G0W0+BSE predicts that monoclinic SrSb₂O₆ (No. 12) has an exciton binding energy (lowest direct state) of 0.741 eV, a lowest bright exciton energy of 4.236 eV and a refractive index n at 589 nm with electron-hole interaction of 1.831.
HSE06 predicts that the (010) surface plane of monoclinic CaLaAgSe₃ (No. 11) (8.3 Å film) has a mean NN distance of 2.712 Å, a slab thickness between the outermost nuclei of 7.046 Å and a shortest interatomic distance d_min of 2.490 Å.
rVV10 gives the Si_Cl[0] defect (site 1 of 2) in orthorhombic SiCl₂ (No. 62) (24-atom cell) a total spin magnetic moment of the cell of 1 μ_B and a largest local spin magnetic moment μ_spin of 0.335 μ_B.
HSE06 gives rhombohedral RbICl₆ (No. 166) an onset energy of strong light absorption (abs. coeff. 10/μm) of 2.988 eV, an optical reflectance for 589 nm light of 14.46 %, a n at 589 nm of 2.227, an extinction coefficient at 589 nm of 0.000, a n at 193 nm of 1.183 and an extinction coefficient at 193 nm of 1.627.